Task: estimate the PBEsol result for the (110) surface of InN (F-43m) (3.5 Å film).
Answer: mean distance to the nearest neighbour 2.046 Å, distance between the film's outermost nuclei 1.822 Å and shortest distance between two atoms 2.046 Å